Computed values

Calculations on B3PSb2 (No. 156) ((0001) biaxial strain, ε_∥ = +2%, ε_⊥ = 0) with DFT (LDA) yield an orientationally averaged effective hole mass (harmonic average) of 0.232 m0. Calculations on GeSi3O8 (No. 71) with DFT (PBEsol) yield an orientationally averaged effective hole mass (harmonic average) of 1.239 m0. With rev-vdW-DF2, we obtain for AsI3 (No. 148) (+1% [1-100] uniaxial strain) (remark: doubtful) an orientationally averaged effective hole mass (harmonic average) of 0.964 m0. Calculations on SrCdF4 (No. 123) with DFT (PBEsol) yield an orientationally averaged effective hole mass (harmonic average) of 2.094 m0. Calculations on Ca2SbI (P3m1) with DFT (PBEsol) (remark: doubtful) yield an orientationally averaged effective hole mass (harmonic average) of 0.811 m0. Calculations on CaPbZr2O6 (I-42m) with RPBE yield an orientationally averaged effective hole mass (harmonic average) of 1.337 m0. With PBEsol+U, we obtain for ScCu2GaO4 (No. 164) (biaxially strained by -1.5% in the (0001) plane) (remark: doubtful) an orientationally averaged effective hole mass (harmonic average) of 2.622 m0. Calculations on Ga5AlAs6 (R3) with DFT (PBEsol) yield an orientationally averaged effective hole mass (harmonic average) of 0.111 m0. With DFT (r2SCAN), we obtain for Pb3Hg2S5 (No. 12) an orientationally averaged effective hole mass (harmonic average) of 0.647 m0. Calculations on HfTiSnSiO8 (No. 119) (8 GPa) with DFT (r2SCAN) yield an orientationally averaged effective hole mass (harmonic average) of 1.450 m0. Calculations on Hf2ZrGeO8 (C222) with DFT (r2SCAN) (remark: doubtful) yield an orientationally averaged effective hole mass (harmonic average) of 4.499 m0. Calculations on a sheet of SnSSe with MS2 yield an orientationally averaged effective hole mass (harmonic average) of 0.391 m0. With TPSS, we obtain for Mg3ZnTe4 (No. 215) (biaxially strained by -1% in the (111) plane) an orientationally averaged effective hole mass (harmonic average) of 0.373 m0, a strain energy of 1.954 meV/atom and a half-trace of the in-plane stress tensor (compression negative) of -0.692 GPa. Calculations on ScCdInO4 (R3m) with DFT (r2SCAN) yield an orientationally averaged effective hole mass (harmonic average) of 2.175 m0. With DFT (r2SCAN), we obtain for GeBi4Te7 (No. 164) (1 GPa) an orientationally averaged effective hole mass (harmonic average) of 0.061 m0. With PBE+D3, we obtain for LiNO3 (No. 160) an orientationally averaged effective hole mass (harmonic average) of 1.937 m0. With DFT (PBE), we obtain for RbAu (No. 221) (same cell size and shape as CsAu) an orientationally averaged effective hole mass (harmonic average) of 0.288 m0. With DFT (PBEsol), we obtain for GeSi11 (No. 5) (+2.25% shear deformation between [100] and [010]) an orientationally averaged effective hole mass (harmonic average) of 0.203 m0. With DFT (r2SCAN), we obtain for insoluble anhydrite (CaSO4) ((001) biaxial strain, ε_∥ = -2.4%, ε_⊥ = 0) an orientationally averaged effective hole mass (harmonic average) of 3.101 m0, a strain energy of 10.42 meV/atom and a half-trace of the in-plane stress tensor (compression negative) of -5.300 GPa. Calculations on Sn3GeO8 (Pmmm) with DFT (LDA) yield an orientationally averaged effective hole mass (harmonic average) of 1.531 m0. With optB88-vdW, we obtain for HfSn2S3Se3 (No. 8) an orientationally averaged effective hole mass (harmonic average) of 0.629 m0. Calculations on ZrSe2 (No. 29) with DFT (PBE) yield an orientationally averaged effective hole mass (harmonic average) of 0.283 m0. Calculations on GeSi7 (No. 6) with DFT (PBE) yield an orientationally averaged effective hole mass (harmonic average) of 0.233 m0. Calculations on Cu4InGa3O8 (No. 164) ((10-10) biaxial strain, ε_∥ = +2%, ε_⊥ = 0) with optB88-vdW (remark: doubtful) yield an orientationally averaged effective hole mass (harmonic average) of 1.863 m0.